Computed values

formula; system; functional; new Si-N bond length in the product [Å]; new Si-Al bond length in the product [Å]
clean AlN(000-1)-(2×2) surface with Al adatoms; "reaction Si2H6(g) → SiH3* + SiH3* (dissociative adsorption; SiH3 goes to the N rest atom and SiH3 to the Al adatom) at an adatom and the nearest rest atom (bare Al and bare N), 1.00 nm² cell"; r²SCAN+rVV10; 1.74; 2.45